formula & symmetry & system & theory & result \\
\hline
Mn2Fe3Ni3 & P4mm & - & PBEsol+DMFT & max. long-lived d moment (PM state) 3.405 Bohr magnetons; largest instantaneous d-shell magnetic moment 3.594 Bohr magnetons \\
Ta6W5Al & C2/m & Cr-on-W substitution (site 3 of 3), substitution level 1/10 & hybrid DFT (HSE06) & substitution energy E_sub 1.2 eV \\